Computed values

ordered Ge0.125Si0.875 (Pmm2, no. 25), +3% shear strain between [100] and [010] by DFT (PBEsol) => energy relative to the unstrained cell 2.644 meV/atom, shear stress 1.387 GPa
tetragonal lead titanium oxide (P4mm, no. 99), +3% biaxial strain in the (001) plane by DFT-LDA => energy relative to the unstrained cell 15.60 meV/atom, mean in-plane stress, positive in tension 7.199 GPa
cubic BaZrO3 (Pm-3m), -1% uniaxial strain along [111] by rigid-ion Morse (force field) => energy relative to the unstrained cell 1.001 meV/atom, uniaxial stress, positive in tension -2.165 GPa
Au2AgN (P4/mmm, no. 123), +1% biaxial strain in the (001) plane by SCAN => energy relative to the unstrained cell 4.282 meV/atom, mean in-plane stress, positive in tension 2.532 GPa
GeTiO4 (F-43m, no. 216), -4.5% biaxial strain in the (001) plane, other dimensions held by DFT (PBE) => energy relative to the unstrained cell 66.23 meV/atom, mean in-plane stress, positive in tension -10.85 GPa
Ti4SeS7, sheet, -1.5% uniaxial strain along a shortest lattice vector by DFT (PBEsol) (remark: doubtful: the cells may differ in a second way, such as a distortion that only some of them made, so their differences needn't come from the stated change) => energy relative to the unstrained cell 2.075 meV/atom, uniaxial stress, positive in tension -1.262 N/m
Hf2S2SeTe (P3m1, no. 156), +2.4% biaxial strain in the (0001) plane, other dimensions held by PBE+D3(BJ) => energy relative to the unstrained cell 11.28 meV/atom, mean in-plane stress, positive in tension 3.316 GPa
NiPtRu2Ge4 (Pm, no. 6), +1.6% biaxial strain in the (001) plane by DFT (PBE) => energy relative to the unstrained cell 5.573 meV/atom, mean in-plane stress, positive in tension 3.737 GPa
cuprite (dicopper oxide), -1.5% uniaxial strain along [111] by PET-MAD-S 1.6 (machine-learned potential) => energy relative to the unstrained cell 0.140 meV/atom, uniaxial stress, positive in tension -0.278 GPa
SnCdCu2O4 (C2/m, no. 12), +1.5% biaxial strain in the (001) plane, other dimensions held by DFT (PBEsol) => energy relative to the unstrained cell 5.878 meV/atom, mean in-plane stress, positive in tension 4.660 GPa
Al3P2As (P3m1), +1.5% uniaxial strain along [1-100] by GFN1-xTB (tight binding) => energy relative to the unstrained cell 1.406 meV/atom, uniaxial stress, positive in tension 1.405 GPa
ZrHfO4 (P-4m2), +2% biaxial strain in the (001) plane, other dimensions held by DFT (PBE) => energy relative to the unstrained cell 15.01 meV/atom, mean in-plane stress, positive in tension 10.39 GPa